DFT results

YNbN2I2 [P2/c, No. 13] was studied in DFT-HSE06, where its theoretical band gap equals 2.21 eV.
Within r2SCAN+rVV10, NaAlS2 [R-3m, No. 166] is found to have a volume of 17.7 Å³/atom.
Y2Co15Ni2 [R-3m, No. 166] was studied in DFT-r2SCAN, where its theoretical band gap equals 0.00 eV.
KScP2O6 [P-31c, No. 163] was studied in DFT-r2SCAN, where its net magnetic moment equals 0.00 μB/atom.
Hg2HfF6 [R-3, No. 148] (spin-paired calculation) was studied in DFT-r2SCAN, where its density equals 7.56 g/cm³ and its cohesive energy equals 4.15 eV/atom.
Within r2SCAN+U, Ba4Fe3O10 [Cmce, No. 64] is found to have a density of 6.31 g/cm³ and a states at Fermi level of 0.097 per eV per atom.
Within r2SCAN+rVV10, HgTlSi7As [P3m1, No. 156] is found to have a volume of 22.8 Å³/atom.
Within r2SCAN+D4, SeBr4 [I-43m] is found to have a formation energy of -0.15 eV/atom. As measured, SeBr4 (phase not stated) has a formation enthalpy of -0.1451 eV/atom (298.15 K).
TlYS2 [R-3m] was studied in r2SCANh, where its net magnetic moment equals 0.00 μB/atom.
Within r2SCAN+rVV10, LaIBr [P63mc, No. 186] is found to have a formation energy of -1.85 eV/atom.
GdPt5 [F-43m] was studied in DFT-PBE, where its volume equals 17.9 Å³/atom.
LiCr5S8 [C2/m, No. 12] was studied in DFT-r2SCAN, where its formation energy equals -1.03 eV/atom.
Sb4TeSe2 [R-3m] was studied in r2SCAN+D4, where its net magnetic moment equals 0.00 μB/atom.
Mg2PN3 [Cmc21, No. 36] was studied in DFT-r2SCAN, where its density equals 3.12 g/cm³, its energy above competing phases equals -244 meV/atom and its cohesive energy equals 4.65 eV/atom.
Within DFT-r2SCAN, Ba2InO3Cl [P4/nmm] is found to have a share of O p in the valence edge of 93 %.
Within DFT-HSE06, As2Te9Cl4 [C2] is found to have a theoretical least direct gap of 1.36 eV.